Computed values

- tetragonal TiSb<sub>2</sub> (space group I4/mcm): derived from the RPA on formation and cohesion (on PBEsol's orbitals) formation energy of a compound per Sb atom by the RPA -0.72 eV